DFT results

ScInMoO6 (space group Pnc2), elements: In and Sc by DFT-r2SCAN -> ΔE for the lowest-energy In↔Sc site swap -0.21 eV